Calculated properties

HSE06 predicts that N on O's site next to Zn on Ga's site in beta-Ga2O3 (space group C2/m) (in its lowest form at each charge) (remark: the pair may not be bound; not checked against measurements) has a relaxation volume (charge -1, Fermi level at the valence band top) of 6.1 Å³ and a relaxation volume (charge -1, Fermi level at the conduction band bottom) of -1.3 Å³.

r2SCAN+rVV10 predicts that a RuAl(110)/FE-Hf0.5Zr0.5O2(001) (Pca2_1)/RuAl(110) junction at zero bias (short circuit) (8 cation planes thick, ordered alloy, CsCl-type RuAl strained to fit the film, abrupt single-domain model, polarization counted from cubic fluorite, with 1 O added for each outermost cation at its top interface, polarized toward the top interface, at the interface that the polarization points toward) (remark: not checked against measurements; the film reconstructed here) has an areal density of contacts from the film's Zr to the electrode's Al of 6.3 per nm², a shortest length of contacts from the film's Zr to the electrode's Al of 2.96 Å, a mean length of contacts from the film's Zr to the electrode's Al of 3.20 Å, an areal density of contacts from the film's Hf to the electrode's Ru of 3.8 per nm², a shortest length of contacts from the film's Hf to the electrode's Ru of 3.01 Å and a mean length of contacts from the film's Hf to the electrode's Ru of 3.20 Å.

DD-r2SCAN gives C_{i}–Sb_{Si} in Si (net magnetization 0 μB (q = +1), 1 μB (q = 0)) (remark: such values missed their lab check) a relaxation energy (charge +1, from the geometry of charge 0) of 0.18 eV, a Huang Rhys factor (charge +1, from the geometry of charge 0) of 8.7, an effective phonon energy (charge +1, along the +1/0 configuration coordinate) of 20 meV, a relaxation energy (charge 0, from the geometry of charge +1) of 0.11 eV, a Huang Rhys factor (charge 0, from the geometry of charge +1) of 5.5 and an effective phonon energy (charge 0, along the +1/0 configuration coordinate) of 20 meV.

LAK on r2SCAN geometries gives a Ga atom (bonded to 4 O; 2.51 Å from the defect) at an O vacancy (charge +2; the missing O was bonded to 3 Ga; nearest metals Ga at 2.1 Å, Ga at 2.4 Å, Ga at 2.5 Å, In at 3.2 Å and Ga at 3.3 Å) in amorphous In-Ga-O with In:Ga = 1:2 (remark: such values missed their lab check; a learned potential made the glass; the sign means little, as η is near 1) a quadrupole coupling C_Q of ⁷¹Ga of 8.1 MHz.